First-principles data

tetragonal RhCo4 in I4/m by PET-OMat-S (machine-learned potential) -> formation energy 0.04 eV/atom
Cu2CdGeSe2S2 in P-42m, 2 + 2 superlattice by r²SCAN -> hole mass (harmonic mean over directions) 0.260 m_e
Ti2ON in P4/mmm by r²SCAN -> volume 9.6 Å³/atom
Sr3Ca3SeTeS4 in P1, 1 + 1 superlattice by HSE -> mean distance from Sr to its 6 nearest neighbours 3.068 Å